Simulation summary

* Ge29Sb5Se66 glass: r2SCAN with HSE06's shift (remark: a learned potential made the glass) RI at 1550 nm 2.557